Computed values

TaWCrP3 (P3m1, no. 156) / GGA-PBE / density of states within about 0.2 eV of the Fermi level: 0.569 states/eV per atom
HfCo2 (Fd-3m, no. 227) / GGA-PBE / density of states within about 0.2 eV of the Fermi level: 1.272 states/eV per atom
CuInTe2 (C2/m, no. 12), biaxial ε_∥ = -0.5%, (100) plane / PBE+D4 / density of states within about 0.2 eV of the Fermi level: 0.630 states/eV per atom / mean Fermi velocity: 6.096 10⁵ m/s / energy relative to the unstrained cell: 0.196 meV/atom / mean in-plane stress, positive in tension: -0.403 GPa
RuNiAl4 (R-3m, no. 166) / r²SCAN / density of states within about 0.2 eV of the Fermi level: 0.528 states/eV per atom
GeSi3C3Sn (P3m1), at 6 GPa / LDA / density of states within about 0.2 eV of the Fermi level: 0.172 states/eV per atom
RhCuAl4 (P4/mmm), at 6 GPa / GGA-PBEsol / density of states within about 0.2 eV of the Fermi level: 0.442 states/eV per atom
PtNiSi2 (Pmn2_1, no. 31), in the PtPdSi2 lattice / GGA-PBE / density of states within about 0.2 eV of the Fermi level: 0.325 states/eV per atom
RhTe (F-43m, no. 216) / WC+SOC / density of states within about 0.2 eV of the Fermi level: 0.884 states/eV per atom / mean Fermi velocity: 6.483 10⁵ m/s
WTiC (R3m) / SCAN / density of states within about 0.2 eV of the Fermi level: 0.661 states/eV per atom / mean Fermi velocity: 2.582 10⁵ m/s
Heusler TiCo2Mn (Fm-3m), +3.6% shear strain between [110] and [001] / rSCAN (remark: doubtful) / density of states within about 0.2 eV of the Fermi level: 0.359 states/eV per atom / mean Fermi velocity: 3.871 10⁵ m/s / spin polarisation near the Fermi level: 78.91 % / largest spin moment on one atom: 3.283 μB / energy relative to the unstrained cell: 5.109 meV/atom / shear stress: 4.465 GPa
NbC (F-43m, no. 216) / r²SCAN / density of states within about 0.2 eV of the Fermi level: 0.444 states/eV per atom / mean Fermi velocity: 5.828 10⁵ m/s
MoVS2Se2 (P-6m2, no. 187) / LDA / density of states within about 0.2 eV of the Fermi level: 0.569 states/eV per atom / largest spin moment on one atom: 0.000 μB / spin polarisation near the Fermi level: -29.19 %